{"formula": "titanium(III) sulfide", "sg": "R-3, No. 148", "case": "substitutional chlorine impurity at the sulfur site, 1 in 18", "xc": "DFT (r2SCAN)", "N(E) within ~0.4 eV of EF [states/eV per atom]": 0.615}
{"formula": "Y6Te3Se2", "sg": "C2/m, No. 12", "xc": "r2SCAN+SOC", "N(E) within ~0.4 eV of EF [states/eV per atom]": 0.571}
{"formula": "Hf2Ge", "sg": "I4/mcm, No. 140", "case": "substitutional aluminum impurity at the germanium site, 1 in 8", "xc": "r2SCAN+SOC", "N(E) within ~0.4 eV of EF [states/eV per atom]": 0.453}
{"formula": "Sr2AuAl7", "sg": "P4mm", "case": "Ni substituting for Al (site 1 of 5), 1 in 28", "xc": "hybrid DFT (HSE06)", "N(E) within ~0.4 eV of EF [states/eV per atom]": 0.269}
{"formula": "BaMg11Zn", "sg": "P-1, No. 2", "case": "neutral magnesium-site vacancy (next to 2 Ba, 9 Mg and 1 Zn), 26-atom cell", "xc": "DFT (r2SCAN)", "N(E) within ~0.4 eV of EF [states/eV per atom]": 0.460}
{"formula": "Zr2FePt9", "sg": "P4/mmm, No. 123", "case": "substitutional hafnium impurity at the zirconium site, 1 in 4", "xc": "DFT-PBEsol", "remark": "not the ground state", "N(E) within ~0.4 eV of EF [states/eV per atom]": 0.625, "degree of spin polarisation around EF [%]": -29.83, "M_tot per cell [μB]": 9.713, "maximum atom-resolved spin moment [μB]": 3.471}
{"formula": "LaScP", "sg": "I4/mmm", "case": "Mg substituting for Sc, 1 in 10", "xc": "DFT (r2SCAN)", "N(E) within ~0.4 eV of EF [states/eV per atom]": 1.029}
{"formula": "La2Rh3Ge", "sg": "P63/mmc", "xc": "DFT (r2SCAN)", "N(E) within ~0.4 eV of EF [states/eV per atom]": 0.639}
{"formula": "BaZn2Ga6", "sg": "P4/mmm, No. 123", "case": "substitutional aluminum impurity at the gallium site (10-fold site), 1 in 24", "xc": "DFT-PBEsol", "remark": "doubtful", "N(E) within ~0.4 eV of EF [states/eV per atom]": 0.332}
{"formula": "PtPd2Ni5Ge8", "sg": "Pm, No. 6", "xc": "DFT-PBEsol", "N(E) within ~0.4 eV of EF [states/eV per atom]": 0.311}
{"formula": "Co2PtPdSi2", "sg": "P4mm, No. 99", "xc": "r2SCAN+rVV10", "N(E) within ~0.4 eV of EF [states/eV per atom]": 0.807}
{"formula": "UCu4Al8", "sg": "I4/mmm, No. 139", "case": "substitutional iron impurity at the copper site, 1 in 8", "xc": "DFT-PBEsol", "remark": "doubtful", "N(E) within ~0.4 eV of EF [states/eV per atom]": 0.697, "degree of spin polarisation around EF [%]": 51.39, "M_tot per cell [μB]": 4.73, "maximum atom-resolved spin moment [μB]": 2.064}